DFT results

formula & symmetry & case & theory & remark & result \\
\hline
A-lanthanum(III) oxide & - & Al-for-La substitution (AlLa), charge +1, spin 1/2, about Cs symmetry, nucleus: La with 7 O at 2.35 to 2.74 Å, 2.74 Å from the atom with the most spin, mean of 2 alike & DD-PBE0 on HSE06 geometries & the isotropic part lacks core polarization & A$_{iso}$(¹³⁹La) -14.9 MHz; lanthanum-139 axial hyperfine parameter b (with A∥ = a + 2b) -0.95 MHz \\
amorphous indium gallium zinc oxide with an atomic ratio of In:Ga:Zn = 1:2:1 & - & Zn atom (bonded to 4 O; 3.25 Å from the defect) at interstitial H (charge -1; as a hydroxyl; nearest metals Ga at 2.5 Å, Ga at 2.6 Å, Zn at 2.6 Å, In at 2.8 Å and Ga at 2.8 Å) & HSE06 on r²SCAN geometries & such values missed their lab check; a learned potential made the glass; it may ionize in a larger cell; metals trap two of the electrons, and in HSE06 such forms are almost never as stable as charge +1 & electric quadrupole interaction constant C_Q(⁶⁷Zn) 25.9 MHz \\
Ba2Pd5Ge4 & Cmce & r2SCAN structure, axes c < a < b & DFT-r2SCAN & - & Sharvin conductance per unit area through the (111) plane 0.294 ×10¹⁵ S/m² \\
Heusler Cu$_{2}$HfAl & - & monocrystalline, zero surface specularity, mean over crystallographic orientations & r²SCAN + a Boltzmann size-effect model & not checked against measurements; its bulk resistivity comes from a calculation that missed its lab check & thin-film resistivity at 295 K and 5 nm thickness 24.5 uOhm cm; thin-film resistivity at 295 K and 10 nm thickness 18.6 uOhm cm; thin-film resistivity at 295 K and 20 nm thickness 15.6 uOhm cm; thin-film resistivity at 295 K and 50 nm thickness 13.9 uOhm cm \\
amorphous InGaZnO4 of low density (5.53 g/cm³) & - & O atom (bonded to 1 Ga and 2 Zn; 3.19 Å from the defect) at an O vacancy holding one H (charge +1; as H on metal; the missing O was bonded to 1 Ga and 2 Zn; nearest metals Zn at 2.1 Å, Ga at 2.2 Å, Zn at 2.5 Å, Zn at 3.3 Å and Ga at 3.8 Å) & HSE06 on r²SCAN geometries & such values missed their lab check; a learned potential made the glass; includes a lasting rearrangement of the glass & ¹⁷O NMR quadrupolar coupling parameter C_Q 5.50 MHz \\
a free-standing (001) film of 4 cation layers cut from tetragonal (P42/nmc) ZrO2 & - & indexed on a 3.6 × 3.6 × 5.2 Å cell, in-plane lattice relaxed, with areas as cut, bare & HSE06 on r²SCAN+rVV10 geometries & not checked against measurements; the film left that phase as it relaxed, and what it became depends on the search & surface excess energy per unit area relative to the parent crystal, averaged over both sides 0.788 J/m2; energy difference E − E$_{m}$ (m: bulk monoclinic P21/c phase) 413.3 meV per cation; absolute difference in E$_{vac}$ between the top and bottom surfaces 0.00 eV \\
bare α-Al2O3(0001) & - & ordered monolayer of the alcohol C10H5F17O (R-OH → RO* + H*, R = 1H,1H,2H,2H-perfluorodecyl, H* on a surface anion), 2.56 molecules per nm², 1 per cell & rev-vdW-DF2 & this kind of calculation missed its lab check; such tilts were far too large & tilt angle of the tails relative to the surface normal 54 ° \\
gaseous HfHCl & - & name: chlorohydridohafnium & binary-encounter-Bethe (BEB) theory on Hartree-Fock orbitals with an ωB97M-V threshold & not checked against measurements; Hartree-Fock's electronic state may differ from DFT's; spin-contaminated & k$_{ion}$ (Maxwellian electrons, k$_{BT}$ = 2 eV) 8e-16 m³/s; k$_{ion}$ (Maxwellian electrons, k$_{BT}$ = 3 eV) 4.4e-15 m³/s; k$_{ion}$ (Maxwellian electrons, k$_{BT}$ = 5 eV) 2.1e-14 m³/s; k$_{ion}$ (Maxwellian electrons, k$_{BT}$ = 10 eV) 8.2e-14 m³/s \\
the gas-phase dissociative ionization e⁻ + AlCl3(OH2) → AlCl3⁺ + H2O + 2 e⁻ & - & - & PBE0-D3(BJ)//ωB97X-D3(BJ) & not checked against measurements & thermochemical reaction threshold ΔE(0 K) 12.30 eV \\
chlorine interstitial defect in amorphous In-Ga-Zn oxide of metal composition In:Ga:Zn = 3:1:1 & - & where at net charge -1 it sits as a chloride ion forming 2.67 Å, 2.85 Å and 2.90 Å Cl–In bonds, electron chemical potential at the CBM, referred to (1/2)Cl$_{2}$ & DFT-HSE06 & a learned potential made the glass; not checked against measurements; one site in one model & formation energy at charge -1 -0.30 eV \\
F at the Σ3 (111)[1-10] symmetric tilt grain boundary (coherent twin) in fcc Cu & - & substituting for Cu, 3.01 solute atoms per nm² & r²SCAN + Landauer transport & this method missed its lab check on pure metals' clean boundaries; the solute hardly binds there; the solute's site lies off the boundary plane; may not be converged & additional specific resistance due to the solute 0.325 fΩ m²; resistance-area product 0.351 fΩ m²; mean probability of electron backscattering at the interface 28.1 %; area-normalised Landauer conductance, G/A 0.8018 ×10¹⁵ S/m² \\
Pca2₁ Hf$_{0.5}$Zr$_{0.5}$O$_{2}$ & - & (011) film, +2% biaxial strain, Hf$_{16}$Zr$_{16}$O$_{64}$ SQS cell, single domain, axis 1 = long axis, axis 3 ∥ P (fluorite reference) & DFT (LDA) & not checked against measurements & C$_{11}$ 341 GPa; C$_{22}$ 373 GPa; C$_{33}$ 368 GPa; C$_{23}$ 119 GPa; C$_{13}$ 98 GPa; C$_{12}$ 130 GPa \\
α-AlF3(01-12) at its fivefold site & - & reaction Al(NMe3)* + NMe3(g) → Al(NMe3)2* at a top Al atom (originally bonded to 5 F), 1.92 nm² cell & ωB97M-V//r²SCAN+rVV10 & not checked against measurements; a state may be metastable & ΔE$_{uptake}$ of the ligand 1.24 eV \\
5-layer stack of BN in Ab Bc Ab Ba Ac stacking & - & stacking written from the bottom layer up, anion sites capitalized & rev-vdW-DF2 & not checked against measurements & interlayer spacing between layers 1 and 2 from the bottom (nearest atomic planes) 3.271 Å; interlayer spacing between layers 2 and 3 from the bottom (nearest atomic planes) 3.258 Å; interlayer spacing between layers 3 and 4 from the bottom (nearest atomic planes) 3.271 Å; interlayer spacing between layers 4 and 5 from the bottom (nearest atomic planes) 3.269 Å \\
solid Cu3(C5HF6N2)3 (C5HF6N2 has SMILES FC(F)(F)c1cc(C(F)(F)F)[n-]n1) & - & molecular crystal, space group P-1, 2 formula units per primitive cell & rev-vdW-DF2 & this method missed its lab check on differences between like compounds; melting and decomposition are ignored; this method overstates metal-organics' vapor pressures, on average over tenfold; a very soft mode may overstate the entropy and pressure; this functional's sublimation energies depend on the pseudopotentials & log10 VP (Pa, 25 °C) -6.0; log10 VP (Pa, 100 °C) -0.8; log10 VP (Pa, 150 °C) 1.7; log10 VP (Pa, 200 °C) 3.5; sublimation point at 1 Torr 435 K \\
Dy-doped monoclinic HfO$_{2}$ (P21/c) with Dy on 6.25% of cation sites and charge-compensating vacancies on 1.56% of O sites & - & σ = 0, single SQS configuration, Hf$_{30}$Dy$_{2}$O$_{63}$ & DFT-PBEsol & not checked against measurements & smallest of the three pseudocubic lattice parameters 5.133 Å; median of the three pseudocubic lattice parameters 5.185 Å; longest pseudocubic axis 5.298 Å \\